First-principles data

At the HISS level, ScB12 in Fm-3m shows a density of electronic states g(E) within roughly 0.4 eV on either side of the Fermi level of 0.065 states/eV per atom.
At the HSE06 level, ordered Hf0.5Ti0.5ZrO in P1 shows a density of electronic states g(E) within roughly 0.4 eV on either side of the Fermi level of 0.251 states/eV per atom.
According to LDA, AlBNAs in P3m1 (on the lattice of AlBNP) has a density of electronic states g(E) within roughly 0.4 eV on either side of the Fermi level of 0.162 states/eV per atom.
At the mBEEF level, ordered Hf0.5Ti1.5CoAu in Cm (P = 10 GPa) shows a density of electronic states g(E) within roughly 0.4 eV on either side of the Fermi level of 0.748 states/eV per atom.
At the r2SCAN level, PuRuB4 in Cmmm (remark: not the ground state) shows a density of electronic states g(E) within roughly 0.4 eV on either side of the Fermi level of 0.408 states/eV per atom, a DOS spin polarization near E_F of 49.61 % and a maximum local spin moment of 4.682 μ_B.
According to revTPSS, Pt3O8 in R-3 has a density of electronic states g(E) within roughly 0.4 eV on either side of the Fermi level of 0.627 states/eV per atom.
According to r2SCAN, CePd2Zn3 in P6/mmm has a density of electronic states g(E) within roughly 0.4 eV on either side of the Fermi level of 1.074 states/eV per atom, a DOS spin polarization near E_F of 50.61 % and a maximum local spin moment of 0.940 μ_B.
According to rVV10, CSe2 in P-3m1 has a density of electronic states g(E) within roughly 0.4 eV on either side of the Fermi level of 0.628 states/eV per atom and an energy relative to the Pbcn phase of 716.5 meV per atom.
At the LDA+SOC level, Pt2S2SeTe in P21/m (at 2 GPa) shows a density of electronic states g(E) within roughly 0.4 eV on either side of the Fermi level of 0.294 states/eV per atom.
According to optPBE-vdW, TiNbMo14 in Cmmm (under uniaxial strain of +3% in the [001] direction) has a density of electronic states g(E) within roughly 0.4 eV on either side of the Fermi level of 0.625 states/eV per atom.
According to r²SCAN+rVV10, Nb2CoAl4 in Cm (non-spin-polarized) has a density of electronic states g(E) within roughly 0.4 eV on either side of the Fermi level of 0.557 states/eV per atom.
According to PBEsol, PuTl3 in Pm-3m has a density of electronic states g(E) within roughly 0.4 eV on either side of the Fermi level of 1.774 states/eV per atom, a Voigt–Reuss–Hill shear modulus of 28.25 GPa, an isotropic Young's modulus in the Voigt–Reuss–Hill (VRH) scheme of 72.75 GPa, a highest Gamma-point phonon wavenumber of the calculated cell of 107.2 cm^-1, a Poisson's ratio (Voigt–Reuss–Hill average) of 0.287 and a longitudinal wave velocity of the polycrystalline aggregate of 2.616 km s⁻¹.
At the PBEsol level, Ga7N3As4 in R3m (P = 4 GPa) shows a density of electronic states g(E) within roughly 0.4 eV on either side of the Fermi level of 0.081 states/eV per atom.
According to PBEsol, Y6PbGe3Si4 in P1 (under biaxial strain of -4.5% in the (001) plane) has a density of electronic states g(E) within roughly 0.4 eV on either side of the Fermi level of 0.407 states/eV per atom, an energy relative to the unstrained structure of 53.96 meV per atom and an average in-plane normal stress (+ tensile, − compressive) of -9.549 GPa.
At the SOGGA level, Ag2InSeS2 in Cc (+3% biaxial strain in the (001) plane, other dimensions held) (remark: doubtful: the average over energy may be far from the value at the Fermi level itself, and can even change the other way) shows a density of electronic states g(E) within roughly 0.4 eV on either side of the Fermi level of 0.514 states/eV per atom.
At the AM05 level, LaRh2Si2 in I4/mmm (on the lattice of URh2Si2) shows a density of electronic states g(E) within roughly 0.4 eV on either side of the Fermi level of 0.486 states/eV per atom.
According to LAK, NbVReMoB4 in Amm2 (under biaxial strain of +1% in the (100) plane) has a density of electronic states g(E) within roughly 0.4 eV on either side of the Fermi level of 0.412 states/eV per atom.
At the PBEsol level, CoOF in P41212 (spins parallel) shows a density of electronic states g(E) within roughly 0.4 eV on either side of the Fermi level of 0.741 states/eV per atom, a DOS spin polarization near E_F of -27.65 % and a maximum local spin moment of 1.591 μ_B.
At the MS0 level, ordered ZrPbS3.5Se0.5 in Cm (P = 4 GPa) shows a density of electronic states g(E) within roughly 0.4 eV on either side of the Fermi level of 0.191 states/eV per atom.
At the vdW-DF-C09 level, RuSi2 in Immm shows a density of electronic states g(E) within roughly 0.4 eV on either side of the Fermi level of 0.228 states/eV per atom.
At the PBEsol level, ordered Hf0.5Ti0.5CoB3 in C2/m shows a density of electronic states g(E) within roughly 0.4 eV on either side of the Fermi level of 0.273 states/eV per atom.
At the MS-B86bl level, LaMnAl6 in P4/mmm (ferromagnetic (110) planes stacked antiferromagnetically) shows a density of electronic states g(E) within roughly 0.4 eV on either side of the Fermi level of 0.470 states/eV per atom and a maximum local spin moment of 2.539 μ_B.
According to PBEsol, Hf6Co4Cu5Au in Amm2 (P = 4 GPa) has a density of electronic states g(E) within roughly 0.4 eV on either side of the Fermi level of 0.722 states/eV per atom.
At the PBEsol level, In4Al2N3As3 in P3m1 shows a density of electronic states g(E) within roughly 0.4 eV on either side of the Fermi level of 0.149 states/eV per atom.